crystal & symmetry & system & theory & remark & result \\
\hline
rhombohedral TlGdSe$_2$ & #166 & - & DFT (r2SCAN) & - & total magnetic moment per atom 1.75 μ_B/atom \\
rhombohedral Ga$_6$InP$_3$As$_4$ & #160 & biaxial ε$_∥$ = +1%, (0001) plane & DFT (r2SCAN) & - & unit-cell parameter a 4.027 Å; c lattice constant 68.13 Å; mass density 4.820 g/cm^3; mean nearest-neighbour (NN) spacing 2.416 Å; distance from phosphorus to the closest atom in its first coordination shell 2.353 Å; distance from P to its farthest first-shell neighbor 2.506 Å \\
cubic Co$_2$ReSi & #225 & in the MnCo$_2$Si lattice & DFT (LDA) & - & average DOS within approximately ±0.2 eV of the Fermi level 1.513 states/eV per atom; average v$_F$ 2.168 10⁵ m/s; spin polarisation of the electronic states near the Fermi level -5.90 %; maximum spin magnetic moment on a single atom 0.063 Bohr magnetons \\
monoclinic C$_6$H$_8$N$_2$Te$_2$ & #14 & under 4.5 GPa & rVV10 & - & average DOS within approximately ±0.4 eV of the Fermi level 0.098 states/eV per atom \\
tetragonal Ir$_4$MnLa$_2$As$_3$ & #115 & - & DFT (r2SCAN) & not the ground state; doubtful & E$_{form}$ -0.84 eV per atom \\
tetragonal ordered Hf$_{0.5}$Zr$_{0.5}$O$_2$ & #88 & biaxial ε$_∥$ = -1%, (001) plane & DFT (r2SCAN) & - & volume 10.9 Å^3/atom \\
cubic RhCaAs & #198 & under 6 GPa & DFT (PBEsol) & - & volume 19.9 Å^3/atom \\
YAgGa & C2/m & - & DFT (r2SCAN) & - & average DOS within approximately ±0.2 eV of the Fermi level 0.441 states/eV per atom \\
Ti4AsSb2Bi & P2/m & on the lattice of Sc4AsSb2Bi & DFT (PBEsol) & - & average DOS within approximately ±0.2 eV of the Fermi level 0.850 states/eV per atom \\
AlB4NAs4 & R3m & at 5 GPa & DFT (PBEsol) & - & volume 12.9 Å^3/atom \\
tetragonal PdMn$_2$Hf$_3$ & #123 & - & DFT (LDA) & - & average DOS within approximately ±0.2 eV of the Fermi level 0.553 states/eV per atom \\
monoclinic ordered MnP$_{0.25}$As$_{0.75}$ & #6 & uniaxial strain ∥ [001]: +3.6%, transverse dimensions constant & DFT (PBEsol) & - & mean nearest-neighbour (NN) spacing 2.329 Å; distance from phosphorus to the closest atom in its first coordination shell 2.252 Å; distance from P to its farthest first-shell neighbor 2.538 Å \\
triclinic C$_{20}$F$_{18}$N$_4$ & #2 & - & PET-MAD-S 1.6+D3(BJ) (machine-learned potential) & - & lowest zone-center optical phonon frequency (negative if imaginary) 32.87 cm-1 \\
tetragonal CoIrMo$_2$ & #123 & - & hybrid DFT (HSE06) & - & average DOS within approximately ±0.2 eV of the Fermi level 0.394 states/eV per atom; average v$_F$ 8.639 10⁵ m/s \\
tetragonal AuSr$_2$LiO$_4$ & #123 & +2% biaxial (001) strain at constant perpendicular cell length & HSEsol & - & calculated lowest direct band-gap energy E$_{dir}$ 2.881 eV \\
orthorhombic barium magnesium fluoride & #63 & - & DFT (LDA) & doubtful & hole effective mass (harmonic mean over directions) 7.321 m₀ \\
triclinic Cu$_4$W$_3$NbTi$_4$ & #2 & under 10 GPa & DFT (PBEsol) & - & volume 13.8 Å^3/atom \\
2H-Si$_{0.5}$Ge$_{0.5}$ & - & - & DFT (PBEsol) & - & θ$_D$^el 449.4 K \\
tetragonal IrCu$_5$ & #123 & - & r2SCAN+rVV10 & doubtful: it includes the strain energy of another functional's geometry & E$_{form}$ 0.08 eV per atom \\
Y2HfZrRh12 & I4/mmm & - & PET-OMat-S (machine-learned potential) & - & E$_{form}$ -0.59 eV per atom \\
Pb3GeS2SeTe & I4mm & - & SCAN+rVV10 & - & electron band mass 2.19 m₀ \\
monoclinic Cu$_3$Ni$_4$Co & #10 & biaxial ε$_∥$ = -1%, (001) plane & hybrid DFT (HSE06) & - & total magnetic moment per atom 0.69 μ_B/atom \\
trigonal SnV$_2$S$_4$Se$_2$ & #156 & - & DFT (LDA) & doubtful: the smearing may have much effect on the result & average DOS within approximately ±0.2 eV of the Fermi level 0.883 states/eV per atom; spin polarisation of the electronic states near the Fermi level -4.51 %; maximum spin magnetic moment on a single atom 0.226 Bohr magnetons \\
orthorhombic Zn$_6$HfY$_5$ & #71 & - & r2SCAN+D3(BJ) & - & average DOS within approximately ±0.4 eV of the Fermi level 0.739 states/eV per atom \\
orthorhombic AlCuAu$_2$Te$_4$ & #39 & - & DFT (PBEsol) & - & volume 28.0 Å^3/atom \\
tetragonal AlFe$_5$Si$_4$ & #123 & - & DFT (r2SCAN) & - & unit-cell parameter a 2.745 Å; c lattice constant 13.77 Å; mass density 6.700 g/cm^3; mean nearest-neighbour (NN) spacing 2.347 Å \\
tetragonal Ga$_2$Ni$_3$IrCo$_2$ & #115 & biaxial ε$_∥$ = +0.75%, (001) plane & r2SCAN+rVV10 & - & average DOS within approximately ±0.2 eV of the Fermi level 0.587 states/eV per atom; spin polarisation of the electronic states near the Fermi level -49.17 %; maximum spin magnetic moment on a single atom 1.792 Bohr magnetons \\
monoclinic CoFe$_4$Se$_8$ & #12 & - & DFT (r2SCAN) & - & average DOS within approximately ±0.4 eV of the Fermi level 0.571 states/eV per atom; spin polarisation of the electronic states near the Fermi level -5.37 %; maximum spin magnetic moment on a single atom 2.962 Bohr magnetons \\
tetragonal copper(I) tetrabromoaluminate & #82 & in the CuGaBr$_4$ lattice & DFT (PBEsol) & - & elastic tensor component C$_{33}$ 20.84 GPa; elastic tensor component C$_{44}$ 10.71 GPa; Poisson's ratio (Voigt–Reuss–Hill average) 0.180; isotropic aggregate V$_P$ 2.098 km/s; isotropic aggregate V$_S$ 1.311 km/s; θ$_D$^el 139.7 K \\
triclinic C$_{19}$Cr$_2$Fe$_3$O$_{19}$Sb$_2$ & #2 & uniaxial strain ∥ [010]: -1% & TASK & - & calculated lowest direct band-gap energy E$_{dir}$ 1.944 eV \\
CuCoP2O7 & C2 & - & SevenNet-0 (machine-learned potential) & without LO-TO splitting & highest-frequency Γ mode without LO–TO splitting 1012 cm-1 \\
C7H3F2As & P21/m & - & r2SCAN+D4 & - & E$_{form}$ -0.14 eV per atom \\